TaNbVN3 (Amm2), neutral V-on-Nb antisite, 30-atom cell, from the pure elements
functional: PET-OMat-S (machine-learned potential)
formation energy E_f: 0.0 eV

EuS (Fm-3m), (110) surface, 12.1 Å film
functional: HSE03
magnetic moment: 3.5 μ_B/atom